Calculated properties

Compound & Symmetry & Method & Remark & Result & experiment \\
\hline
RuGa$_2$BiO$_8$ & Cmmm, orthorhombic & r²SCAN & - & theoretical band gap E$_g$ 0.37 eV & - \\
NpPb$_2$SrO$_6$ & R3, rhombohedral & r2SCAN+U & - & ⟨q$_{Bader}$⟩(Sr) 1.63 e; ⟨q$_{Bader}$⟩(Pb) 1.38 e; ⟨q$_{Bader}$⟩(Np) 2.79 e; ⟨q$_{Bader}$⟩(O) -1.20 e & - \\
intermetallic Sr$_2$Pd$_2$ZnGa & Ibam, No. 72 & r²SCAN & - & ⟨q$_{Bader}$⟩(Sr) 1.31 e; ⟨q$_{Bader}$⟩(Pd) -1.42 e; ⟨q$_{Bader}$⟩(Zn) 0.06 e; ⟨q$_{Bader}$⟩(Ga) 0.16 e & - \\
Ti$_8$ON$_3$ & C2/m, monoclinic & r²SCAN & metallic, and in good metals electrons carry most of the heat & bulk/shear modulus ratio 2.30; longitudinal wave speed c$_L$ 7.79 km/s; transverse sound velocity 4.08 km/s; average acoustic velocity 4.57 km/s; Debye temperature 590 K; glass limit of κ$_{lat}$ 1.7 W/m-K & - \\
ULa$_3$Rb$_3$S$_8$ & R-3m, rhombohedral & r2SCAN+rVV10 & - & magnetic moment on the uranium atom 1.89 μB & - \\
Mn$_3$P & I-4, tetragonal & r²SCAN & - & 450 nm reflectance 48 %; 550 nm reflectance 51 %; 633 nm reflectance 54 %; 650 nm reflectance 54 % & - \\
Pt$_7$ZrCa$_2$P$_3$ & I-4m2, tetragonal & r²SCAN & - & 450 nm reflectance 46 %; 550 nm reflectance 51 %; 633 nm reflectance 52 %; 650 nm reflectance 53 % & - \\
N$_2$H$_8$Se$_2$ & Amm2, orthorhombic & r2SCAN+rVV10 shifted to the HSE06 gap & - & index of refraction for a-polarized light (589 nm) 2.47; refractive index at 589 nm for light polarized along b 1.83; n$_c$(589 nm) 1.90 & - \\
cubic antiperovskite K$_3$OI & - & r2SCAN+rVV10 & - & heat of formation -1.44 eV/atom & - \\
Pt$_6$VMg & P4/mmm, tetragonal & r²SCAN & - & total magnetic moment per atom 0.00 μ_B/atom & - \\
Ca2NiH4 & C2/c & r²SCAN & - & energy above hull (E$_{hull}$) 10 meV atom⁻¹; atomization energy per atom 3.16 eV/atom; calculated density 2.67 g/cm^3 & - \\
V$_7$S$_8$ & P-1, triclinic & r²SCAN & - & bulk modulus B$_0$ 93 GPa & - \\
C11H23N3OS2 & P-1 & r2SCAN+rVV10 & - & d$_{NN}$(H–O) 0.98 angstrom; d$_{NN}$(H–N) 1.05 angstrom; d$_{NN}$(C–H) 1.09 angstrom; d$_{NN}$(C–N) 1.35 angstrom; d$_{NN}$(C–S) 1.70 angstrom & - \\
Tl2MnOsO6 & Fm-3m & r2SCAN+U & - & cell volume per atom 13.3 Å³/atom & - \\
TlMnCl3 & Pnma & r2SCAN+U shifted to the HSE06 gap & - & index of refraction for a-polarized light (589 nm) 1.99; refractive index at 589 nm for light polarized along b 2.00; n$_c$(589 nm) 2.00 & TlMnCl3 (G0, cubic perovskite, Pm-3m): refractive index = 1.9459 (at 577 nm, 337 K), refractive index = 1.9527 (at 546.1 nm, 337 K) \\
CeTlNa$_2$Br$_6$ & R3, rhombohedral & r2SCAN+U & - & 4p orbital population per Br atom (occupied states) 5.5; VBM-referenced center of mass of the occupied Br 4p partial DOS -2.20 eV & - \\